Calculated properties

Within HSE06 on r2SCAN geometries, an O atom (bonded to 2 Ga and 1 Zn at 1.84 to 2.01 Å) in a-InGaZnO₄ at a low density of 5.53 g/cm³ (defect-free, melt-quenched sample 5) (remark: such values missed their lab check; a learned potential made the glass) is found to have an electric quadrupole coupling constant C_Q of the O-17 nucleus of 4.75 MHz.